First-principles data

[mBEEF] ZnFe₃Hf₄ (P4/mmm, No. 123) (remark: doubtful): electronic density of states near the Fermi level (within about 0.2 eV) = 0.262 states/eV per atom
[DFT-LDA] SnPb₄STe₄ (I4/mmm, No. 139): average volume per atom = 31 Å3/atom
[PET-OMat-S (machine-learned potential)] ZrSnMoO6 (Cm) (remark: doubtful: it relaxed to a cell whose proportions differ from the given one's by over 8%; without LO-TO splitting): highest optical phonon frequency at Γ = 742 cm⁻¹
[SevenNet-l3i5 (machine-learned potential)] SbTeO (I4/mmm) (remark: without LO-TO splitting): highest optical phonon frequency at Γ = 339 cm⁻¹